First-principles data

FrCeS2 (space group R-3m) by r2SCAN+rVV10 -> electric field gradient (EFG) V_zz at francium nuclei -37.9 ×10²¹ V/m², (V_xx − V_yy)/V_zz at the Fr site 0.00, electric field gradient (EFG) V_zz at sulfur nuclei 0.27 ×10²¹ V/m², (V_xx − V_yy)/V_zz at the S site 0.00, abs(C_Q) for S 0.461 MHz, highest S NQR frequency 0.231 MHz
Sr4AlGe3 (space group Pmm2) by DFT-r2SCAN -> (ρλ)_max (worst transport axis) 729 ×10⁻¹⁶ Ω m²
CaMn2O2(PO4)2 (space group Fddd) by r2SCAN+U -> P–O nearest-neighbor distance 1.54 Å, Mn–O nearest-neighbor distance 1.78 Å, Ca–O nearest-neighbor distance 2.33 Å
VMnCo2 (space group P4/mmm) by DFT-r2SCAN -> calculated band gap E_g 0.00 eV
NaAuC2 (space group P4/mmm) by DFT-r2SCAN -> average Na Bader charge 0.88 e, average Au Bader charge 0.17 e, average C Bader charge -0.53 e
BaCoNb2O8 (space group P-1) by r2SCAN+U -> electric field gradient (EFG) V_zz at barium nuclei -19.9 ×10²¹ V/m², (V_xx − V_yy)/V_zz at the Ba site 0.30, abs(C_Q) for Ba 113 MHz, highest Ba NQR frequency 57.6 MHz, electric field gradient (EFG) V_zz at cobalt nuclei -13.4 ×10²¹ V/m², (V_xx − V_yy)/V_zz at the Co site 0.72
Zr3Se4 (space group Cmmm) by DFT-r2SCAN -> Re ε_r at 633 nm wavelength -4.1, imaginary part of the dielectric function at 633 nm 4.5
ZrZnSb2 (space group P4/mmm) by DFT-r2SCAN -> C_abs/V of a small sphere in water (400–700 nm) 14 μm²/μm³, C_abs/V of a small sphere in water (700–1350 nm) 4.3 μm²/μm³
V4MoRu (space group P4/mmm) by DFT-r2SCAN -> mean V Bader volume 11.3 Å³, mean Mo Bader volume 17.5 Å³, mean Ru Bader volume 18.4 Å³
C10H12O3 (space group P-1) by r2SCAN+rVV10 -> average C Bader charge 0.25 e, average H Bader charge 0.09 e, average O Bader charge -1.22 e
K2BaCaSb2 (space group Pmc21) by r2SCAN+rVV10 -> electron density-of-states effective mass 0.37 m₀, effective density of states in the conduction band at room temperature 5.7e+18 per cm³, spacing of the two lowest CBs 0.26 eV, hole eff. mass 0.98 m₀, density-of-states mass m_d* for holes 2.1 m₀, valence band effective density of states N_v at room temperature 7.5e+19 per cm³
Cs2MnF6 (space group Fm-3m) by r2SCAN+U -> mean Cs Bader volume 34.8 Å³, mean Mn Bader volume 6.1 Å³, mean F Bader volume 15.5 Å³